Relaxed structures from a DFT study of the solute Pd on the (110) surface of Mo (Im-3m); unreconstructed, with the step along [1-11], on the vicinal (5 4 -1) surface with terraces 11.5 Å wide, one Pd per 8.1 Å of step

They can include metastable forms, forms that only their symmetry keeps from distorting, and reference structures, such as a clean host or a free molecule. Many lattices were held, and may come from another functional.

A slab (68 Mo and 1 Pd atoms), relaxed in PBEsol with the first 33 atoms held:
69
Lattice="8.1268 0 0 0 11.7039 0 0 0 24.6" pbc="T T F"
Mo 0.903 7.524 5.491
Mo 3.612 7.524 5.491
Mo 6.321 7.524 5.491
Mo 1.806 10.032 5.973
Mo 4.515 10.032 5.973
Mo 7.224 10.032 5.973
Mo 0 0.836 6.456
Mo 2.709 0.836 6.456
Mo 5.418 0.836 6.456
Mo 0.903 3.344 6.939
Mo 3.612 3.344 6.939
Mo 6.321 3.344 6.939
Mo 1.806 5.852 7.421
Mo 4.515 5.852 7.421
Mo 7.224 5.852 7.421
Mo 0 8.36 7.904
Mo 2.709 8.36 7.904
Mo 5.418 8.36 7.904
Mo 0.903 10.868 8.387
Mo 3.612 10.868 8.387
Mo 6.321 10.868 8.387
Mo 1.806 1.672 8.869
Mo 4.515 1.672 8.869
Mo 7.224 1.672 8.869
Mo 0 4.18 9.352
Mo 2.709 4.18 9.352
Mo 5.418 4.18 9.352
Mo 0.903 6.688 9.835
Mo 3.612 6.688 9.835
Mo 6.321 6.688 9.835
Mo 1.806 9.196 10.317
Mo 4.515 9.196 10.317
Mo 7.224 9.196 10.317
Mo 2.707 0.01 10.793
Mo 5.416 0.002 10.789
Mo 8.125 0.005 10.8
Mo 0.887 2.529 11.262
Mo 3.589 2.522 11.267
Mo 6.296 2.53 11.254
Mo 4.478 5.049 11.784
Mo 7.189 5.048 11.786
Mo 1.769 5.055 11.784
Mo 2.666 7.547 12.277
Mo 5.373 7.547 12.265
Mo 8.077 7.543 12.281
Mo 0.905 10.032 12.694
Mo 3.6 10.045 12.729
Mo 6.322 10.043 12.756
Mo 1.792 0.832 13.235
Mo 4.513 0.831 13.204
Mo 7.212 0.866 13.174
Mo 5.393 3.348 13.691
Mo 2.683 3.361 13.685
Mo 8.105 3.361 13.688
Mo 0.898 5.882 14.219
Mo 3.604 5.887 14.221
Mo 6.321 5.868 14.217
Mo 7.196 8.315 14.569
Mo 1.796 8.411 14.552
Mo 4.523 8.39 14.58
Mo 5.325 10.835 15.071
Mo 2.79 10.944 15.092
Pd 8.115 10.89 15.091
Mo 3.636 1.646 15.526
Mo 6.362 1.645 15.47
Mo 1.001 1.739 15.547
Mo 1.783 4.121 15.934
Mo 4.52 4.088 15.902
Mo 7.233 4.096 15.918

A slab (68 Mo and 1 Pd atoms), relaxed in PBEsol with the first 33 atoms held:
69
Lattice="8.1268 0 0 0 11.7039 0 0 0 24.6" pbc="T T F"
Mo 0.903 7.524 5.491
Mo 3.612 7.524 5.491
Mo 6.321 7.524 5.491
Mo 1.806 10.032 5.973
Mo 4.515 10.032 5.973
Mo 7.224 10.032 5.973
Mo 0 0.836 6.456
Mo 2.709 0.836 6.456
Mo 5.418 0.836 6.456
Mo 0.903 3.344 6.939
Mo 3.612 3.344 6.939
Mo 6.321 3.344 6.939
Mo 1.806 5.852 7.421
Mo 4.515 5.852 7.421
Mo 7.224 5.852 7.421
Mo 0 8.36 7.904
Mo 2.709 8.36 7.904
Mo 5.418 8.36 7.904
Mo 0.903 10.868 8.387
Mo 3.612 10.868 8.387
Mo 6.321 10.868 8.387
Mo 1.806 1.672 8.869
Mo 4.515 1.672 8.869
Mo 7.224 1.672 8.869
Mo 0 4.18 9.352
Mo 2.709 4.18 9.352
Mo 5.418 4.18 9.352
Mo 0.903 6.688 9.835
Mo 3.612 6.688 9.835
Mo 6.321 6.688 9.835
Mo 1.806 9.196 10.317
Mo 4.515 9.196 10.317
Mo 7.224 9.196 10.317
Mo 0.004 0.007 10.799
Mo 2.71 0.002 10.791
Mo 5.422 0.004 10.795
Mo 0.886 2.529 11.259
Mo 3.591 2.52 11.261
Mo 6.301 2.525 11.26
Mo 4.459 5.043 11.779
Mo 7.183 5.048 11.781
Mo 1.744 5.058 11.796
Mo 2.662 7.535 12.291
Mo 5.382 7.537 12.271
Mo 8.086 7.541 12.254
Mo 0.907 10.037 12.743
Mo 3.615 10.039 12.726
Mo 6.328 10.021 12.724
Mo 1.812 0.839 13.219
Mo 4.522 0.826 13.204
Mo 7.235 0.84 13.213
Mo 5.391 3.349 13.677
Mo 2.677 3.359 13.678
Mo 8.095 3.376 13.683
Mo 3.614 5.866 14.217
Mo 6.244 5.869 14.168
Pd 0.797 6.03 14.467
Mo 4.549 8.378 14.58
Mo 7.256 8.362 14.579
Mo 1.894 8.454 14.589
Mo 5.417 10.893 15.042
Mo 8.125 10.894 15.042
Mo 2.705 10.89 15.078
Mo 0.978 1.697 15.546
Mo 3.641 1.652 15.52
Mo 6.37 1.696 15.502
Mo 1.889 4.036 15.908
Mo 4.534 4.078 15.921
Mo 7.203 4.147 15.871

A slab (68 Mo and 1 Pd atoms), relaxed in PBEsol with the first 33 atoms held:
69
Lattice="8.1268 0 0 0 11.7039 0 0 0 24.6" pbc="T T F"
Mo 0.903 7.524 5.491
Mo 3.612 7.524 5.491
Mo 6.321 7.524 5.491
Mo 1.806 10.032 5.973
Mo 4.515 10.032 5.973
Mo 7.224 10.032 5.973
Mo 0 0.836 6.456
Mo 2.709 0.836 6.456
Mo 5.418 0.836 6.456
Mo 0.903 3.344 6.939
Mo 3.612 3.344 6.939
Mo 6.321 3.344 6.939
Mo 1.806 5.852 7.421
Mo 4.515 5.852 7.421
Mo 7.224 5.852 7.421
Mo 0 8.36 7.904
Mo 2.709 8.36 7.904
Mo 5.418 8.36 7.904
Mo 0.903 10.868 8.387
Mo 3.612 10.868 8.387
Mo 6.321 10.868 8.387
Mo 1.806 1.672 8.869
Mo 4.515 1.672 8.869
Mo 7.224 1.672 8.869
Mo 0 4.18 9.352
Mo 2.709 4.18 9.352
Mo 5.418 4.18 9.352
Mo 0.903 6.688 9.835
Mo 3.612 6.688 9.835
Mo 6.321 6.688 9.835
Mo 1.806 9.196 10.317
Mo 4.515 9.196 10.317
Mo 7.224 9.196 10.317
Mo 2.703 0.007 10.797
Mo 5.412 0.01 10.794
Mo 8.123 0.005 10.791
Mo 0.88 2.526 11.27
Mo 3.593 2.524 11.261
Mo 6.307 2.532 11.271
Mo 1.768 5.05 11.801
Mo 7.19 5.046 11.792
Mo 4.484 5.054 11.777
Mo 2.672 7.544 12.268
Mo 5.376 7.54 12.272
Mo 8.09 7.549 12.265
Mo 0.888 10.041 12.729
Mo 3.598 10.039 12.733
Mo 6.309 10.04 12.734
Mo 1.792 0.84 13.22
Mo 4.506 0.838 13.207
Mo 7.215 0.844 13.211
Mo 2.716 3.34 13.638
Mo 5.399 3.357 13.687
Mo 8.124 3.369 13.726
Mo 3.607 5.839 14.206
Mo 0.891 5.926 14.198
Mo 6.321 5.879 14.221
Mo 1.813 8.368 14.578
Mo 4.528 8.374 14.566
Mo 7.236 8.385 14.577
Mo 2.698 10.887 15.035
Mo 5.411 10.895 15.048
Mo 8.123 10.888 15.068
Mo 0.867 1.598 15.504
Mo 3.614 1.703 15.486
Mo 6.328 1.682 15.514
Mo 4.6 4.132 15.932
Mo 7.143 4.103 15.936
Pd 1.85 4.12 15.974

A slab (69 Mo and 1 Pd atoms), relaxed in PBEsol with the first 33 atoms held:
70
Lattice="8.1268 0 0 0 11.7039 0 0 0 24.6" pbc="T T F"
Mo 0.903 7.524 5.491
Mo 3.612 7.524 5.491
Mo 6.321 7.524 5.491
Mo 1.806 10.032 5.973
Mo 4.515 10.032 5.973
Mo 7.224 10.032 5.973
Mo 0 0.836 6.456
Mo 2.709 0.836 6.456
Mo 5.418 0.836 6.456
Mo 0.903 3.344 6.939
Mo 3.612 3.344 6.939
Mo 6.321 3.344 6.939
Mo 1.806 5.852 7.421
Mo 4.515 5.852 7.421
Mo 7.224 5.852 7.421
Mo 0 8.36 7.904
Mo 2.709 8.36 7.904
Mo 5.418 8.36 7.904
Mo 0.903 10.868 8.387
Mo 3.612 10.868 8.387
Mo 6.321 10.868 8.387
Mo 1.806 1.672 8.869
Mo 4.515 1.672 8.869
Mo 7.224 1.672 8.869
Mo 0 4.18 9.352
Mo 2.709 4.18 9.352
Mo 5.418 4.18 9.352
Mo 0.903 6.688 9.835
Mo 3.612 6.688 9.835
Mo 6.321 6.688 9.835
Mo 1.806 9.196 10.317
Mo 4.515 9.196 10.317
Mo 7.224 9.196 10.317
Mo 2.706 0.007 10.794
Mo 5.412 0.002 10.797
Mo 8.123 0.002 10.798
Mo 0.881 2.528 11.263
Mo 3.588 2.524 11.263
Mo 6.301 2.522 11.265
Mo 1.767 5.049 11.788
Mo 4.494 5.036 11.758
Mo 7.196 5.052 11.788
Mo 2.676 7.548 12.277
Mo 5.387 7.549 12.265
Mo 8.097 7.551 12.279
Mo 3.596 10.035 12.737
Mo 6.301 10.032 12.741
Mo 0.884 10.053 12.724
Mo 1.797 0.839 13.211
Mo 4.505 0.837 13.219
Mo 7.211 0.84 13.211
Mo 2.675 3.359 13.697
Mo 5.387 3.359 13.686
Mo 8.094 3.359 13.693
Mo 3.661 5.866 14.151
Mo 6.334 5.881 14.209
Mo 0.905 5.891 14.255
Mo 1.812 8.431 14.609
Mo 4.515 8.363 14.62
Mo 7.234 8.383 14.582
Mo 2.688 10.884 15.071
Mo 5.386 10.889 15.052
Mo 8.112 10.908 15.052
Mo 0.912 1.649 15.528
Mo 3.627 1.689 15.514
Mo 6.325 1.692 15.515
Mo 1.771 4.072 15.945
Mo 7.219 4.108 15.927
Mo 4.505 4.166 15.924
Pd 2.642 6.601 16.38

A slab (69 Mo and 1 Pd atoms), relaxed in PBEsol with the first 33 atoms held:
70
Lattice="8.1268 0 0 0 11.7039 0 0 0 24.6" pbc="T T F"
Mo 0.903 7.524 5.491
Mo 3.612 7.524 5.491
Mo 6.321 7.524 5.491
Mo 1.806 10.032 5.973
Mo 4.515 10.032 5.973
Mo 7.224 10.032 5.973
Mo 0 0.836 6.456
Mo 2.709 0.836 6.456
Mo 5.418 0.836 6.456
Mo 0.903 3.344 6.939
Mo 3.612 3.344 6.939
Mo 6.321 3.344 6.939
Mo 1.806 5.852 7.421
Mo 4.515 5.852 7.421
Mo 7.224 5.852 7.421
Mo 0 8.36 7.904
Mo 2.709 8.36 7.904
Mo 5.418 8.36 7.904
Mo 0.903 10.868 8.387
Mo 3.612 10.868 8.387
Mo 6.321 10.868 8.387
Mo 1.806 1.672 8.869
Mo 4.515 1.672 8.869
Mo 7.224 1.672 8.869
Mo 0 4.18 9.352
Mo 2.709 4.18 9.352
Mo 5.418 4.18 9.352
Mo 0.903 6.688 9.835
Mo 3.612 6.688 9.835
Mo 6.321 6.688 9.835
Mo 1.806 9.196 10.317
Mo 4.515 9.196 10.317
Mo 7.224 9.196 10.317
Mo 2.704 0 10.801
Mo 5.409 0.001 10.792
Mo 8.123 0.004 10.793
Mo 0.883 2.528 11.259
Mo 3.588 2.524 11.26
Mo 6.3 2.522 11.262
Mo 1.772 5.047 11.784
Mo 4.483 5.043 11.787
Mo 7.187 5.053 11.787
Mo 2.693 7.531 12.238
Mo 5.394 7.55 12.273
Mo 8.098 7.55 12.279
Mo 3.598 10.029 12.737
Mo 6.307 10.04 12.738
Mo 0.888 10.033 12.751
Mo 1.791 0.834 13.217
Mo 4.495 0.834 13.212
Mo 7.197 0.866 13.187
Mo 2.67 3.351 13.691
Mo 5.375 3.362 13.691
Mo 8.087 3.364 13.688
Mo 0.917 5.881 14.213
Mo 3.624 5.881 14.21
Mo 6.333 5.896 14.223
Mo 1.865 8.318 14.585
Mo 4.544 8.376 14.584
Mo 7.26 8.383 14.631
Mo 2.669 10.876 15.099
Mo 5.381 10.895 15.06
Mo 8.059 10.96 15.079
Mo 0.908 1.677 15.519
Mo 3.608 1.654 15.514
Mo 6.326 1.681 15.499
Mo 1.826 4.112 15.912
Mo 4.522 4.122 15.914
Mo 7.223 4.116 15.913
Pd 0.903 9.301 16.72
